Computed values

compound & symmetry & system & functional & conduction-band deformation potential [eV] \\
\hline
Ba2AuP & I41/amd, No. 141 & - & strained cells' levels (r2SCAN, without spin-orbit coupling) & 1.5 \\
β-platinum diiodide & - & - & strained cells' levels (r2SCAN, without spin-orbit coupling) & 0.5 \\
HgZnGeTe4 & I-4, No. 82 & temperature: 600, bands: hse06, carriers: electrons, doping: 19 & strained cells' levels (r2SCAN, without spin-orbit coupling) & 1.2 \\
TlAgCd2Te4 & Pmn21, No. 31 & temperature: 300, bands: hse06, carriers: electrons, doping: 19 & strained cells' levels (r2SCAN, without spin-orbit coupling) & 4.8 \\
CdAsP & I212121, No. 24 & temperature: 600, bands: hse06, carriers: electrons, doping: 19 & strained cells' levels (r2SCAN, without spin-orbit coupling) & 3.9 \\
carbon (C) & Immm, No. 71 & - & strained cells' levels (r2SCAN, without spin-orbit coupling) & 1.8 \\
Cu3TaTe2Se2 & F-43m, No. 216 & temperature: 900, bands: hse06, carriers: electrons, doping: 19 & strained cells' levels (r2SCAN, without spin-orbit coupling) & 1.9 \\
ScInO3 & R-3, No. 148 & - & strained cells' levels (r2SCAN, without spin-orbit coupling) & 5.1 \\